MACE-MPA-0+D3(BJ) (machine-learned potential) run on Sn2SiGeO6 (space group C2/m) finished: enthalpy of formation = -1.84 eV atom⁻¹